DFT results

compound  symmetry  system  functional  remark  result
Pt2NiIn4  R-3m, No. 166  -  BEEF-vdW  -  density of states within about 0.2 eV of the Fermi level 0.517 states/eV per atom
Au3In2Sn  -  slab cut parallel to the (010) plane, approximately 8 Å thick, indexed in the ordered unit cell, with Bi on the outermost In sites  HSE06  doubtful  density of states within about 0.2 eV of the Fermi level 0.274 states/eV per atom
Ba4Zn2In  R-3m, No. 166  -  BEEF-vdW  -  density of states within about 0.2 eV of the Fermi level 0.940 states/eV per atom
CoPt2Ni3  P-3m1, No. 164  -  r2SCAN  -  density of states within about 0.2 eV of the Fermi level 1.071 states/eV per atom; spin polarisation near the Fermi level -70.30 %; largest spin moment on one atom 2.081 μB
Mg3RhAg2  P-3m1  (10-10) surface, 3.9 Å film  PBEsol  -  density of states within about 0.2 eV of the Fermi level 0.326 states/eV per atom
Ni5Al (10-10)  P-62m, No. 189  11.2 Å thin film  HISS  -  density of states within about 0.2 eV of the Fermi level 0.232 states/eV per atom; spin polarisation near the Fermi level -12.01 %; largest spin moment on one atom 0.916 μB
LaNi2SbN  Cmcm  (100) surface, 7.5 Å film  PBEsol  -  density of states within about 0.2 eV of the Fermi level 0.692 states/eV per atom
LaPdMnGe2 (100)  I-4m2, No. 119  6.4 Å thin film  HISS  -  density of states within about 0.2 eV of the Fermi level 0.437 states/eV per atom; spin polarisation near the Fermi level 32.36 %; largest spin moment on one atom 4.292 μB
RhPd4Zn5 (101)  P4/mmm, No. 123  5.9 Å thin film  r2SCAN  -  density of states within about 0.2 eV of the Fermi level 0.360 states/eV per atom
ZrAg4  -  slab cut parallel to the (001) plane, roughly 14 Å in thickness, a {110} face of the cubic parent, outermost silver substituted with copper  PBEsol  -  density of states within about 0.2 eV of the Fermi level 0.486 states/eV per atom
Ta4Mo3 (0001)  R-3m, No. 166  13.1 Å thin film  r2SCAN  -  density of states within about 0.2 eV of the Fermi level 0.847 states/eV per atom
Sn2Si3C2Ge3  I-4m2, No. 119  -  vdW-DF3-opt1  -  density of states within about 0.2 eV of the Fermi level 0.142 states/eV per atom
Pd3Cu (0001)  P63/mmc, No. 194  8.9 Å thin film  r²SCAN+SOC  -  density of states within about 0.2 eV of the Fermi level 1.159 states/eV per atom
Ca2Mg2Cu  R-3m  (11-20) surface, 7.8 Å film  PBEsol  -  density of states within about 0.2 eV of the Fermi level 0.836 states/eV per atom
BaNi2Si (11-20)  R-3m, No. 166  12.0 Å thin film  HSE06  -  density of states within about 0.2 eV of the Fermi level 0.469 states/eV per atom
HfFeRhAl  -  (110) film, about 9 Å thick, with Ga for the outermost Al  r2SCAN  -  density of states within about 0.2 eV of the Fermi level 0.452 states/eV per atom; spin polarisation near the Fermi level -7.28 %; largest spin moment on one atom 2.283 μB
La3IrNi2Zn3  -  slab cut parallel to the (10-10) plane, approximately 12 Å thick, indexed in the ordered unit cell, with Ce on the outermost La sites  PBEsol  -  density of states within about 0.2 eV of the Fermi level 1.502 states/eV per atom; spin polarisation near the Fermi level 45.25 %; largest spin moment on one atom 0.621 μB
YInSn (11-20)  P3m1, No. 156  6.9 Å thin film  TASK  -  density of states within about 0.2 eV of the Fermi level 0.490 states/eV per atom
Mo2IrCo (110)  P4/mmm, No. 123  5.7 Å thin film  HISS  -  density of states within about 0.2 eV of the Fermi level 0.767 states/eV per atom
YAu4  C2/m  -  rMS-RPBEl  -  density of states within about 0.2 eV of the Fermi level 0.268 states/eV per atom
ordered InAs0.4Sb0.6 (11-20)  R-3m, No. 166  8.2 Å thin film  HISS  doubtful  density of states within about 0.2 eV of the Fermi level 0.308 states/eV per atom
γ-iron disilicide (110)  -  7.6 Å thin film  TM  -  density of states within about 0.2 eV of the Fermi level 0.706 states/eV per atom
Mg3PtAu2 (110)  P4/mmm, No. 123  11.2 Å thin film  BLYP  doubtful  density of states within about 0.2 eV of the Fermi level 0.349 states/eV per atom
Zr5In (100)  Cmmm, No. 65  8.8 Å thin film  HSE12s  -  density of states within about 0.2 eV of the Fermi level 1.107 states/eV per atom